We ran HSE06 hybrid DFT on Y₂Si₃O₉ in No. 193 and found that its calculated band gap is 6.36 eV.